## SiHI$_{2}$ adsorbate on the silicon-terminated (10$\bar{1}$2) face of NbSi$_{2}$ already covered by 13.7 additional silicon atoms per square nanometer, lateral cell area: 1.53 nm²
rev-vdW-DF2 results
remark: the layer has a lower arrangement that the search missed
shortest bond from adsorbate Si to surface Si: 2.35 Å
longest I-Si bond length within the adsorbate: 2.50 Å
Si-H bond length within the adsorbate: 1.50 Å

## 3C-SiC (F-43m), interstitial Pt, charge +2
HSE results
remark: from a small supercell, whose images affect the defect strongly
distance from Pt to Si (the 3rd nearest Si): 2.46 Å
stretching force constant between Pt and Si (the 3rd nearest Si): 6.4 eV/Å²
distance from Pt to C (the 4th nearest C): 2.46 Å
stretching force constant between Pt and C (the 4th nearest C): 3.3 eV/Å²

## one Se atom on free-standing graphene with a divacancy rebuilt as three pentagons and three heptagons
rev-vdW-DF2 on r2SCAN+rVV10 geometries results
remark: r2SCAN+rVV10 missed the one such barrier measured; bonds of the sheet break open; partly strain, at r2SCAN+rVV10's lattice constant
energy relative to the free atom (at the transition state for passing through): 3.23 eV

## monoclinic P21/c Hf$_{0.5}$Zr$_{0.5}$O$_{2}$ co-doped with Y (6.25%) and P (6.25%) on the cation sublattice, unstressed, disorder represented by a single Hf$_{14}$Zr$_{14}$Y$_{2}$P$_{2}$O$_{64}$ quasirandom cell
r²SCAN results
remark: not checked against measurements
energy relative to the polar Pca21 phase: -54.2 meV per formula unit

## near-interface V_Si at the polar faces of 4H-SiC under nitrided SiO$_{2}$, interface 1, nitrided SiO$_{2}$ against the Si face ((0001)) of 4H-SiC, 3.2 Å into the 4H-SiC
TASK results
remark: one site in one model; the defect moves or rebonds away from this site; its rebonding leaves an atom further out short of a bond; the same calculation in HSE06 missed its lab check
transition level above valence band of 4H-SiC (+2/+1): 0.73 eV
transition level above valence band of 4H-SiC (+1/-1): 1.34 eV

## cubic CdTe, point defect Mo$_{\mathrm{Cd}}$, total magnetization (μB): 2 for q = +2, 3 for q = +1
DD-r2SCAN results
mass-weighted displacement ΔQ between the charge states (+2/+1): 6.31 amu^½ Å
largest displacement of an atom between the charge states (+2/+1): 0.24 Å

## W replacing Si at the Σ11 (113)[1$\bar{1}$0] STGB in fluorite-structure NiSi$_{2}$, A = 0.72 nm² per solute
GGA-PBEsol results
remark: not checked against measurements
segregation energy from its most stable form, off the lattice sites beside an empty Si site, in bulk NiSi2 (negative if bound) (most stable site): -0.83 eV

## wurtzite ZnO (P6$_{3}$mc, #186), point defect N$_{\mathrm{i}}$, charge 0, spin 1/2, about Cs symmetry, nucleus: Zn with 1 N at 1.94 Å and 3 O at 1.97 to 1.99 Å, 1.94 Å from the atom with the most spin
DD-PBE0 on HSE06 geometries results
remark: the isotropic part lacks core polarization
isotropic ⁶⁷Zn hyperfine coupling a: -26.5 MHz
axial ⁶⁷Zn hyperfine coupling b (A∥ = a + 2b): -1.77 MHz

## wurtzite AlN (P63mc), Sb on N's site, charge -1, spin 1/2, about Cs symmetry, nucleus: Al with 4 N at 1.86 to 1.90 Å, 4.92 Å from the atom with the most spin, mean of 2 alike
r2SCAN on HSE06 geometries results
remark: the isotropic part lacks core polarization
isotropic ²⁷Al hyperfine coupling a: 43.0 MHz
axial ²⁷Al hyperfine coupling b (A∥ = a + 2b): 1.55 MHz

## amorphous In-Zn-O with In:Zn = 1:2, Zn atom (bonded to 4 O at 1.90 to 2.20 Å), defect-free, melt-quenched sample 3
HSE06 on r2SCAN geometries results
remark: such values missed their lab check; a learned potential made the glass
quadrupole coupling C_Q of ⁶⁷Zn: -27.3 MHz

## Cl-covered In$_{0.5}$Ga$_{0.5}$As(110) at a coverage of 8.2 Cl atoms/nm², starting from the clean surface, A = 1.46 nm² per surface cell
HSE06//r2SCAN+rVV10 results
remark: a rebuilt layer, which a real surface needn't reach; r2SCAN+rVV10 missed its lab check on level shifts; the alloy is an ordered stand-in
shift of the vacuum level from the unmodified surface (against the potential deep in the slab): 1.23 eV

## amorphous Ga-Zn-O with Ga:Zn = 1:2, O atom (bonded to 1 Ga and 3 Zn at 1.87 to 2.13 Å) (the lower in coupling of 2 such), defect-free, melt-quenched sample 7
r²SCAN results
remark: such values missed their lab check; a learned potential made the glass
quadrupole coupling C_Q of ¹⁷O: -3.15 MHz
field-gradient asymmetry η: 0.73

## amorphous In-Ga-Zn-O (In:Ga:Zn = 2:3:1), O atom (bonded to 2 In and 2 Ga; 3.30 Å from the defect) at interstitial H (charge -1; as a hydroxyl; nearest metals Zn at 2.4 Å, In at 2.5 Å, In at 2.5 Å, Ga at 2.7 Å and Ga at 2.7 Å)
r²SCAN results
remark: such values missed their lab check; a learned potential made the glass; metals trap two of the electrons, and in HSE06 such forms are almost never as stable as charge +1
quadrupole coupling C_Q of ¹⁷O: 2.36 MHz
field-gradient asymmetry η: 0.87

## [Y(C$_{2}$H$_{4}$NO$_{2}$)(OH)(H$_{2}$O)$_{5}$]⁺(aq), dodecahedral, singlet, ligand bound by 1 amine N and 1 carboxyl O; ligand, in any protonation state: glycinate
B3LYP-D4/C-PCM with no outer waters results
O-H bond length of the most positive H: 0.970 Å
zero-point energy: 526.5 kJ/mol
coordination number of Y: 8

## CH$_{3}$CH$_{2}$CH$_{3}$* dissociation to CH$_{3}$CH$_{2}$CH$_{2}$* + H* at the (100) surface of rhodium
rev-vdW-DF2 results
C-H distance in the transition state (breaking bond): 1.56 Å
magnitude of the transition state's imaginary frequency (rigid slab): 777 cm-1
net Bader charge on the adsorbate in the transition state: -0.01 e
zero-point correction to the forward barrier: -0.15 eV

## V_In near the Al$_{2}$O$_{3}$/In$_{0.5}$Ga$_{0.5}$As(110) interface, 2.6 Å deep in In$_{0.5}$Ga$_{0.5}$As at the lower interface 2, In$_{0.5}$Ga$_{0.5}$As(110)/Al$_{2}$O$_{3}$, 4 As neighbours
HSE results
remark: one site in one model; one charge is only metastable; includes a wider rearrangement of the stack; the carrier is trapped on other atoms nearby; the defect moves or rebonds away from this site; not converged with the cell's size; a charge may be bound only by the small cell; an unsure charge correction; this method missed its lab check; includes rebonding
vertical level above valence band of In0.5Ga0.5As (charge -2 to -3): 1.43 eV
relaxation energy after the vertical transition (charge -2 to -3): 0.86 eV
vertical level above valence band of In0.5Ga0.5As (charge -3 to -2): 0.01 eV
relaxation energy after the vertical transition (charge -3 to -2): 0.56 eV
mass-weighted displacement ΔQ between the charge states (-2/-3): 5.5 amu^½ Å

## unsupported 6-cation-layer (010) slab cleaved from ferroelectric o-HfO$_{2}$ (Pca21), polar axis c, 2×1 cell, bare, doped with 1 La for Hf and 1 interstitial H per 53 Å² cell, dopants in the second cation layer at the face with the higher vacuum level before doping
one-shot HSE06 on r2SCAN+rVV10 orbitals and geometries results
remark: not checked against measurements; the k-mesh can miss a band edge
ionisation energy (face with the higher vacuum level before doping): 8.89 eV
ionisation energy (face with the lower vacuum level before doping): 8.88 eV
electron affinity (face with the higher vacuum level before doping): 3.31 eV
electron affinity (face with the lower vacuum level before doping): 3.30 eV
calculated band gap (counting any surface states): 5.58 eV

## hydroxyl-terminated β-Ga$_{2}$O$_{3}$(010), 5.8 terminal OH and 5.8 bridging OH per nm², reaction O-InMe(dmp)* + H2O → O-In(OH)(dmp)* + CH4 (co-reactant's ligand exchange; following O-H* + InMe2(dmp) → O-InMe(dmp)* + CH4; the grafted In is bonded to two OH of the surface; dmp = 3-dimethylaminopropyl), lateral cell area of 1.37 nm²
RPBE//r2SCAN+rVV10 results
remark: not checked against measurements
adsorption energy before reaction (negative if bound): -0.10 eV
reaction energy (from the separated reactants to the separated products): -0.53 eV
reaction energy (from the separated reactants to the separated products, at the best site found): -1.08 eV
reaction energy (from the separated reactants to the adsorbed products, before desorption): -0.43 eV
desorption energy of the gaseous product: -0.10 eV

## hydroxylated monoclinic HfO$_{2}$ ($\bar{1}$11) facet with 2.3 terminal OH and 2.3 μ-OH groups per nm², surface Hf atom (bonded to 6 O, and to S of the adsorbate; 1.6 Å below the adsorbate-free surface's top heavy atom) beside reacted COS (turned into CHO2S (with OH from the slab, on Hf)), adsorbed at an areal density of 0.76/nm²
PBEsol ΔSCF on r2SCAN+rVV10 geometries results
remark: its lab check passed, but had no case like this; its calibration, in a metal, may not carry over; other products may be lower; less sure for a transition metal in a compound
core-level Hf 4f7/2 binding energy (from the vacuum level of the adsorbate-free surface, calibrated to one measured line): 21.13 eV

## reaction TiCpCl3* + SiI3* → TiCpCl2* + SiClI3* on Si/Ti-terminated Ti5Si3(0001)
rev-vdW-DF2 results
remark: this method puts whole depositions too far uphill; the program warned about an electronic state; an adsorbate's ring lies on the surface, and has nearly left its metal; an adsorbed state has a lower form, perhaps behind a barrier; a pose with a barely broken bond is lower
reaction energy (each species adsorbed separately): 0.88 eV

## gaseous GaCl2(NHtBu), name: (tert-butylamido)dichlorogallium
binary-encounter-Bethe (BEB) theory on G0W0 levels//ωB97X-D3(BJ) results
remark: not checked against measurements
total electron-impact ionization cross section at 10 eV: 0.0665 Å²
total electron-impact ionization cross section at 12 eV: 0.422 Å²
total electron-impact ionization cross section at 15 eV: 2.86 Å²
total electron-impact ionization cross section at 20 eV: 8.22 Å²
total electron-impact ionization cross section at 30 eV: 15.7 Å²
total electron-impact ionization cross section at 50 eV: 21.7 Å²

## gaseous ZrF2Cl, name: chlorodifluorozirconium
G0W0@ωB97X-D3(BJ)//ωB97X-D3(BJ) results
remark: not checked against measurements
binding energy of occupied level 13 (counted from the highest, with levels of like energy grouped): 40.0 eV

## O atom in an interstitial position near the boundary between orthorhombic Hf$_{0.5}$Zr$_{0.5}$O$_{2}$(100) and amorphous SiO$_{2}$, 0.4 Å into the orthorhombic Hf0.5Zr0.5O2 from interface 2, bonded to 1 Hf + 1 Si + 1 Zr at charge +2, bonded to 1 Hf + 1 Si + 1 Zr at charge -2
HISS results
remark: one site in one model; its rebonding leaves an atom further out short of a bond; the defect moves or rebonds away from this site; its depth differs with its charge; the same calculation in HSE06 missed its lab check
transition level above valence band of orthorhombic Hf0.5Zr0.5O2 (+2/+1): 1.73 eV

## α-In$_{2}$Se$_{3}$-type monolayer In$_{2}$Se$_{2}$Te (Se-In-Te-In-Se, bottom to top), in a form that is polar, but stacked as AbBaC, on the polar form's lattice
r²SCAN results
remark: not checked against measurements
energy relative to the polar form: 1.51 meV per 5-atom cell